First-principles data

ZnAl$_4$As$_4$Se [R3m] | DFT (r2SCAN) | modulus of rigidity 42 GPa | Young's modulus (Y) 105 GPa
Sr$_2$Bi$_2$O$_5$ [Pnma] | DFT (r2SCAN) | formation enthalpy -2.13 eV per atom
Ac$_2$CuO$_4$ [P4/nmm] | r2SCAN+U | V/N 15.3 Å³ per atom
lithium gallium oxide [Pmc2$_1$] | hybrid DFT (HSE06) | net spin moment 0.00 μB/atom
Nb$_6$AlSb [Pm-3], (221) facet | DFT (PBEsol) | E$_{vac}$ − E$_F$ 3.88 eV
LiSbO3 [R3c] | r2SCAN, at 0 K, by one route | spontaneous polarisation 33.3 μC/cm2
half-Heusler HfOsTe | HSE06, intrinsic part, bands filled at 300 K | HSE06 SHC 15 ħ/e S/cm | unconventional spin Hall conductivity (HSE06, spin polarisation along the spin flow) 0 ħ/e S/cm
K$_5$Sr$_2$O$_2$ [P4/mmm] | DFT (r2SCAN) | R(58.4 nm) from TDDFT 0.80 % | R(30.4 nm) from TDDFT 0.30 % | absorption length at 58.4 nm (TDDFT) 30.1 nm | absorption length at 30.4 nm (TDDFT) 58.1 nm
ErMg2Hg3 [P-3m1], (10-13) surface | DFT (LDA) | E$_{surf}$ 0.96 J/m²
SnGeS2 [P21], (010) surface | r2SCAN+rVV10 | E$_{surf}$ 0.43 J/m²
RbTlCdSe3 [C2/c] | r2SCAN+rVV10 | ρ 5.50 g/cm³ | formation energy with respect to competing phases 3 meV atom⁻¹ | E$_{coh}$ per atom 2.89 eV per atom
La$_6$YCd [Fm-3m] | DFT (r2SCAN) | ρ 6.28 g/cm³ | E$_{coh}$ per atom 3.66 eV per atom | Fermi-level density of states 1.06 per eV per atom
Mg3BiN [P63/mmc], temperature: 600, bands: hse06, carriers: holes, doping: 19 | r2SCAN's bands fitted to HSE06's (with spin-orbit coupling) | HSE06+SOC band gap of the bands used 0.79 eV
Be$_2$Si$_5$N$_8$ [P-42m], (103) facet | DFT (r2SCAN) | E$_{surf}$ 2.78 J/m²
Li$_8$Cu$_{16}$GaSi$_7$ [Fm-3m] | DFT (r2SCAN) | V/N 11.7 Å³ per atom
lanthanum dysprosium oxide [P3m1] | hybrid DFT (HSE06) (remark: 4f levels left out) | computed band gap 5.54 eV